At the r2SCAN level, MgSn2Cl6 in C2/m shows a ⟨ε∞⟩ of 3.740 and a directionally averaged long-wavelength refractive index of 1.934. At the r²SCAN+D3(BJ) level, Li3GaN2 (lithium gallium nitride) in Ia-3 (-3% biaxial strain in the (110) plane) shows a ⟨ε∞⟩ of 4.662 and a directionally averaged long-wavelength refractive index of 2.159. At the N12 level, NaHSe (sodium hydroselenide) in P4mm shows a ⟨ε∞⟩ of 2.927, a strong optical absorption onset E_onset at 10 μm⁻¹ of 3.925 eV, a reflectivity at 589 nm of 10.57 %, a real refractive index (589 nm) of 1.963, an extinction coefficient at 589 nm of 0.009 and a real refractive index (193 nm) of 1.816. As measured, HfO2 (phase not stated) has an electronic permittivity of 4 (from refractive index squared) and a refractive index of 2.122 (at 589 nm). At the LDA level, rutile HfO2 in P42/mnm shows a ⟨ε∞⟩ of 4.646, a directionally averaged long-wavelength refractive index of 2.155 and a birefringence Δn (ne − no) of 0.130. According to EV93, CaTiPb2O6 in F-43m has a ⟨ε∞⟩ of 6.186, a directionally averaged long-wavelength refractive index of 2.487 and a birefringence Δn (ne − no) of 0.000. At the PBEsol level, SrSnS2 in R-3m (remark: doubtful) shows a ⟨ε∞⟩ of 8.219 and a directionally averaged long-wavelength refractive index of 2.867. At the PBEsol level, InYAl2N4 in P3m1 (+3% biaxial strain in the (0001) plane, other dimensions held) (remark: doubtful) shows a ⟨ε∞⟩ of 6.584 and a directionally averaged long-wavelength refractive index of 2.566. According to SOGGA11, FeC6Ge2N6 in P-3 has a ⟨ε∞⟩ of 3.510, a directionally averaged long-wavelength refractive index of 1.874 and a birefringence Δn (ne − no) of -0.207. According to PBEsol, Ba2NbIrO6 in Fm-3m (remark: doubtful) has a ⟨ε∞⟩ of 7.939 and a directionally averaged long-wavelength refractive index of 2.818. According to HLE16, Ir4P4Se3S in R3 has a ⟨ε∞⟩ of 16.30 and a directionally averaged long-wavelength refractive index of 4.038. At the PBEsol level, Cs2PoI6 in Fm-3m (+1.5% biaxial strain in the (110) plane) shows a ⟨ε∞⟩ of 5.310 and a directionally averaged long-wavelength refractive index of 2.304. According to PBEsol, AgIrS2 in P-3m1 (remark: doubtful) has a ⟨ε∞⟩ of 21.94 and a directionally averaged long-wavelength refractive index of 4.684.